Compound & Symmetry & Theory & Result \\
\hline
thorium chromium boride (ThCr$_{2}$B$_{6}$) & Immm & HSE06+SOC & thermopower S (undoped, T = 300 K) 4 uV/K; thermopower S (undoped, T = 600 K) 10 uV/K; thermopower S (undoped, T = 900 K) 13 uV/K \\
GePtSe$_{3}$ & C2/m & HSE06+SOC & thermopower S (undoped, T = 600 K) -462 uV/K \\